First-principles data

Calculations on the band of the Si-H stretch of SiH bonded to Ge and two Si (one mode per cell) at the reacting site after the step SiH4(g) → SiH3* + H* (at two bonded surface atoms (bare Ge and bare Ge)) on otherwise H-covered Si(110) (1.3 nm² cell) with rev-vdW-DF2 (remark: the product may have lower forms) yield a mean length of the stretching bonds of 1.507 Å.
With scalar-relativistic r2SCAN, we obtain for an isolated pair of neutral V and Pb atoms (lowest electronic state found) an energy of the next electron configuration found above the lowest (1.1 Å apart) of 0.03 eV, an energy of the next electron configuration found above the lowest (1.2 Å apart) of 0.11 eV, an energy of the next electron configuration found above the lowest (1.3 Å apart) of 0.47 eV, an energy of the next electron configuration found above the lowest (1.4 Å apart) of 0.72 eV, an energy of the next electron configuration found above the lowest (1.5 Å apart) of 0.93 eV and an energy of the next electron configuration found above the lowest (1.6 Å apart) of 0.58 eV.